Calculated properties

compound; space group; system; method; mean atomic volume [Å3/atom]
ordered Mo0.25W0.75; Immm, orthorhombic; biaxially strained by +2% in the (010) plane; DFT (LDA); 16